compound, case, functional, remark, adsorption energy ΔE_ads (exothermic negative) [eV], coverage-induced change in adsorption energy from the clean surface (positive if weaker) [eV]
Cl atom adsorbed on Mo(110) at an O precoverage of 10.7 nm⁻², lateral cell area: 1.12 nm², rev-vdW-DF2, this method missed its lab check on clean surfaces; the layer has a lower arrangement that the search missed, -4.00, 0.42